First-principles data

We ran SevenNet-l3i5 (machine-learned potential) on NiPdGe2 (Pmn21) and found that its mean atomic volume is 15.1 A^3/atom.
We ran MS2 on the neutral B vacancy in a sheet of boron nitride (supercell of 32 atoms) and found that its M_tot per cell is 3 μB and its maximum local spin moment is 0.582 μB.
When Ga2InScO6 (R3) is calculated with DFT-PBEsol, the E_f is -2.24 eV per atom.
When a two-dimensional (2D) nanosheet of ordered InBr0.5Cl0.5 is calculated with DFT-PBEsol (remark: doubtful), the ionization potential is 4.81 eV.